Y₂Zn₂Al (P4/mbm), (100) surface plane, 10.4 Å thick layer
functional: PBEsol
D(E) averaged from about 0.2 eV below to about 0.2 eV above EF: 0.935 states/eV per atom

L12 TiAl₃ (Pm3̄m), point defect Pb_Al, 1/24 substitution
functional: HSE06
D(E) averaged from about 0.4 eV below to about 0.4 eV above EF: 0.460 states/eV per atom

MoPt₂Ag (P4/mmm), neutral point defect V_Ag, supercell size: 32 atoms
functional: HSE06
D(E) averaged from about 0.4 eV below to about 0.4 eV above EF: 0.496 states/eV per atom

Ta4MoS3Se7 (Cm), I substituting for S (site 3 of 3), 1 in 9
functional: r²SCAN
D(E) averaged from about 0.4 eV below to about 0.4 eV above EF: 0.507 states/eV per atom

K2Au4AsPSe8 (P222)
functional: HSE06
computed energy band gap: 1.36 eV

Si₇C₃Ge₄ (P1), point defect Bi_Si (site 6 of 7), 1/14 substitution
functional: r²SCAN
substitutional energy: 1.81 eV

Ca2Bi3 (C2/m), (100) surface, 12.0 Å film
functional: HSE06
D(E) averaged from about 0.2 eV below to about 0.2 eV above EF: 0.368 states/eV per atom

C (Fd3̄m), (111) surface plane, film thickness: 10.3 Å, termination: H
functional: PBEsol+D3(BJ)
ionisation energy: 3.44 eV

Na16Ba6N (Im-3m), neutral Ba vacancy, 46-atom cell
functional: r²SCAN
D(E) averaged from about 0.4 eV below to about 0.4 eV above EF: 0.701 states/eV per atom

CaH₁₂O₆Cl₂ (P321)
functional: HSE06
computed widest DOS gap near the Fermi level EF: 6.367 eV
computed gap between the highest occupied and lowest unoccupied levels: 6.367 eV

TiMoMn₄ (F4̄3m), neutral point defect Mn_Ti, supercell size: 24 atoms
functional: r²SCAN
D(E) averaged from about 0.4 eV below to about 0.4 eV above EF: 0.949 states/eV per atom
DOS spin polarization near EF: 27.75 %
total spin magnetic moment of the cell: 23.7 μB
maximum local spin moment: 3.493 μB

CaCo₄Sn₆ (I4̄2m)
functional: mBEEF
D(E) averaged from about 0.4 eV below to about 0.4 eV above EF: 0.435 states/eV per atom

In3Ga2P2Sb3 (C2), Ni substituting for Ga, 1 in 6
functional: optPBE-vdW
remark: doubtful: it includes the strain energy of another functional's geometry
substitutional energy: 1.16 eV

In₃GaTe₂Se₂ (P3m1)
functional: rVV10
computed gap between the highest occupied and lowest unoccupied levels: 0.128 eV

Zn₄S₂SeTe (P3m1), point defect Br_Te (site 1 of 2), 1/8 substitution
functional: HSE06
remark: doubtful: it includes the strain energy of another functional's geometry
substitutional energy: 0.88 eV

TaVWSi₆ (Fmm2), (100) surface plane, 9.1 Å thick layer
functional: PBEsol
work function φ: 4.24 eV